DFT results

amorphous InGaZnO4 (cooled at 270 K/ps), O atom (bonded to 1 In and 2 Ga at 1.84 to 2.24 Å), defect-free, quenched sample 3 by r2SCAN meta-GGA (remark: such values missed their lab check; a learned potential made the glass) -> quadrupole coupling C_Q of ¹⁷O 4.10 MHz, field-gradient asymmetry η 0.13
amorphous 3:1:1 indium-gallium-zinc oxide, O atom (bonded to 2 In and 2 Zn at 1.88 to 2.25 Å), non-defective cell, melt-quench realization 3 by HSE06 on r2SCAN geometries (remark: such values missed their lab check; a learned potential made the glass) -> quadrupole coupling C_Q of ¹⁷O -2.50 MHz
amorphous InZnO_x (In/Zn = 1/3), O atom (bonded to 4 Zn; 3.13 Å from the defect) at an O vacancy holding one H (charge -1; as H on metal; the missing O was bonded to 1 In and 3 Zn; nearest metals In at 1.4 Å, Zn at 1.8 Å, Zn at 2.1 Å, Zn at 2.7 Å and Zn at 3.3 Å) by HSE06 on r2SCAN geometries (remark: such values missed their lab check; a learned potential made the glass; it may ionize in a larger cell; metals trap two of the electrons, and in HSE06 such forms are almost never as stable as charge +1) -> quadrupole coupling C_Q of ¹⁷O -2.25 MHz